HSE06@PBE run on Sr2Ca2As2O (No. 44) finished: calculated smallest valence-to-conduction band gap at the same k-point = 2.024 eV
PBE0@PBE run on Bi3Te2Se (No. 156), biaxial ε∥ = -2.4%, (0001) plane (remark: doubtful: the step to a band edge, which was taken from another method's bands, may not hold here) finished: calculated smallest valence-to-conduction band gap at the same k-point = 0.920 eV
PBEsol+D3 run on AlGaSb2 (No. 115) (remark: without LO-TO splitting) finished: highest Γ-point phonon frequency = 331 1/cm
PBEsol run on Pb2AlNbO6 (Pmm2) finished: mean atomic volume = 12.2 A^3/atom